{"compound": "β-Si₃N₄(0001) surface with 6.0 NH₂ groups and 6.0 NH groups per nm²", "system": "etch step (*N)2(*NH)Si(OCH3) + HF(g) → (*N)2SiF(OCH3)···*NH2 (HF adding across the Si-N back bond (to *NH)), periodic slab with a lateral area of 1.50 nm²", "method": "r2SCAN+rVV10", "remark": "charges from the smooth valence density", "total Bader charge of the atoms that came from the gas (at the transition state) [e]": -0.30, "total Bader charge of the atoms that came from the gas (with the products adsorbed) [e]": -0.36}
{"compound": "a-SiO₂ (4.1 OH/nm²)", "system": "etch step (*O)2SiF2 + NH3(g) → (*O)SiF2(NH2) + *OH (NH3 breaking the Si-O back bond; once the site has reacted with 1 HF), site: Si, initial bonds: F 1.57 Å, F 1.58 Å, O 1.59 Å, O 1.61 Å, bond broken: 1.59 Å, cell area: 1.45 nm²", "method": "r2SCAN+rVV10", "remark": "one patch of a glass that a learned potential made; one site of one small amorphous model; other bonds change too; the saddle covers only part of the step; the surface is metastable, as it has a lower form; charges from the smooth valence density", "total Bader charge of the atoms that came from the gas (at the transition state) [e]": 0.06}
{"compound": "clean amorphous InGaZnO₄ surface", "system": "etch step CF4(g) → CF3 (on 1 O) + F (on 1 Ga and 1 Zn) (CF4 breaking its C-F bond), periodic slab with a lateral area of 1.16 nm²", "method": "r2SCAN+rVV10", "remark": "one patch of a glass that a learned potential made; charges from the smooth valence density", "total Bader charge of the atoms that came from the gas (at the transition state) [e]": -0.20, "total Bader charge of the atoms that came from the gas (with the products adsorbed) [e]": -0.21}